DFT results

r2SCAN predicts that Zr₇Zn₂Te₂ (#44) has a density ρ of 7.00 g cm⁻³, an E_hull (compound itself excluded from the hull) of 46 meV per atom, a cohesive energy (E_coh) of 4.78 eV atom⁻¹ and a DOS at the Fermi level of 0.91 per eV per atom.
r2SCAN predicts that Li5MnN4 (Pmmn) has a density ρ of 2.47 g cm⁻³, an E_hull (compound itself excluded from the hull) of 16 meV per atom and a cohesive energy (E_coh) of 3.62 eV atom⁻¹.
r2SCAN gives CaNi₄P₃ (#123) a density ρ of 5.80 g cm⁻³, a cohesive energy (E_coh) of 4.61 eV atom⁻¹ and a DOS at the Fermi level of 0.587 per eV per atom.
r2SCAN+U gives Na₂CoMn₃O₈ (#12) a density ρ of 4.12 g cm⁻³.